hybrid DFT (HSE06) gives Sr₂Mg(OH)₆ (P2₁/c) a computed E_g^dir of 6.39 eV and a computed band gap with SOC of 6.38 eV.
r2SCAN+rVV10 gives the barium arsenide BaAs (P6̄m2) an energy spacing of the two uppermost valence bands of 0.00 eV.
DFT (r2SCAN) gives Li4PdCrO6 (C2) a Curie point temperature of 17 K, a mean-field ordering temperature of 26 K, a T_CW of 26 K, a magnon band width of 10 meV, a spin-wave stiffness of 19 meV Å² and an A_exch of 0.15 pJ/m.
r2SCAN+rVV10 predicts that Y₆SbP₂Te₃ (C2/m) has a distance between the nearest yttrium and phosphorus atoms of 2.77 Å, a distance between the nearest yttrium and antimony atoms of 2.98 Å and a distance between the nearest yttrium and tellurium atoms of 3.04 Å.
hybrid DFT (HSE06) predicts that Ba3V4O13 (C2/c) has a computed E_g^dir of 4.62 eV and a computed band gap with SOC of 4.57 eV.
DFT (r2SCAN) predicts that SrPd₂Ga₃ intermetallic (P6/mmm) has an atomic volume of 18.6 Å3/atom.
DFT (r2SCAN) predicts that Hf₄MnCu intermetallic (P4/mmm) has a DOS(E_F) of 0.68 per eV per atom.
hybrid DFT (HSE06) predicts that C₁₀H₁₁CdNO₈ (P1̄) has a computed E_g of 3.77 eV.